{"compound": "Ti2MnCoPt2Ga2", "space_group": "P-4m2", "method": "r2SCAN", "quadrupole coupling size (Mn) [MHz]": 0.815, "highest NQR line (Mn) [MHz]": 0.244}